Computed values

formula; space group; theory; remark; direct absorption edge (α = 1 μm⁻¹) [eV]; computed absorption onset relative to the band gap [eV]; direct absorption edge (α = 10 μm⁻¹) [eV]; direct optical absorption coefficient α at λ = 589 nm [per μm]; photovoltaic efficiency limit of a 0.5 μm film from direct optical transitions [%]
monoclinic NaEr(SO4)2; P2_1/m, #11; r2SCAN shifted to the HSE06 gap; 4f levels left out; 7.93; 0.18; 8.09; 0.00; 0.0
tetragonal CsK2MnCl5; I4/mcm, #140; r2SCAN+U+rVV10 shifted to the HSE06 gap; -; 5.73; 0.08; 6.77; 0.00; 0.0
monoclinic Sr2Al2SiO7; P2_1, #4; r2SCAN shifted to the HSE06 gap; -; 6.32; 0.34; 7.53; 0.00; 0.0
monoclinic CsTl2ClF2; P2_1/m, #11; r2SCAN+rVV10 shifted to the HSE06 gap; -; 4.42; 0.37; 4.49; 0.00; 0.0
monoclinic cesium neodymium tetraphosphate; P2_1, #4; r2SCAN shifted to the HSE06 gap; 4f levels left out; 7.81; 0.64; 7.97; 0.00; 0.0
tetragonal NdSmO2Cl2; P4mm, #99; r2SCAN shifted to the HSE06 gap; 4f levels left out; 6.72; 0.60; 6.96; 0.00; 0.0
tetragonal Cs2SrCrCl6; I4/mmm, #139; r2SCAN+U+rVV10 shifted to the HSE06 gap; -; 3.25; 0.18; 6.35; 0.00; 1.1
orthorhombic sodium monouranate; Pbam, #55; r2SCAN shifted to the HSE06 gap; -; 3.97; 0.13; 4.78; 0.00; 0.0
trigonal PbNiMo2O8; P-3m1, #164; r2SCAN+U shifted to the HSE06 gap; -; 4.52; 0.05; 4.74; 0.00; 0.0
monoclinic Ba2(CN2)ICl; Cm, #8; r2SCAN+rVV10 shifted to the HSE06 gap; -; 5.38; 0.30; 5.46; 0.00; 0.0
rhombohedral barium zinc oxide; R-3m, #166; r2SCAN shifted to the HSE06 gap; -; 4.59; 0.71; 4.94; 0.00; 0.0
rhombohedral NaLaIn2Cl6; R3, #146; r2SCAN+rVV10 shifted to the HSE06 gap; -; 4.40; 0.02; 4.45; 0.00; 0.0
triclinic Cs3Pb2P7O21; P-1, #2; r2SCAN shifted to the HSE06 gap+SOC; -; 5.68; 0.01; 5.75; 0.00; 0.0
tetragonal Cs2SnBr5F; I4mm, #107; r2SCAN+rVV10 shifted to the HSE06 gap; -; 3.19; 0.38; 3.97; 0.00; 3.0
monoclinic Rb3NdTm2O6; C2/m, #12; r2SCAN shifted to the HSE06 gap; 4f levels left out; 5.14; 0.15; 5.41; 0.00; 0.0
orthorhombic Ta(O2)F5; Imm2, #44; r2SCAN+rVV10 shifted to the HSE06 gap; -; 4.86; 0.00; 8.29; 0.00; 0.0